Computed values

At the r2SCAN level, RbLi2BiBr6 (space group R-3) shows an ε$_∞$ (isotropic average) of 3.079, a zero-frequency electronic refractive index (directional average) of 1.755 and a birefringence Δn (n$_e$ − n$_o$) of -0.212. At the r2SCAN level, Cs4OBrI (space group I4mm) (remark: doubtful) shows an ε$_∞$ (isotropic average) of 2.744 and a zero-frequency electronic refractive index (directional average) of 1.657. At the r2SCAN level, CuAlSSe (space group Cc) shows an ε$_∞$ (isotropic average) of 6.471 and a zero-frequency electronic refractive index (directional average) of 2.544. According to PBEsol, Be3Zn3TeSe5 (space group Cm) (remark: doubtful: it relaxed to a cell whose proportions differ from the given one's by over 8%) has an ε$_∞$ (isotropic average) of 7.026 and a zero-frequency electronic refractive index (directional average) of 2.651.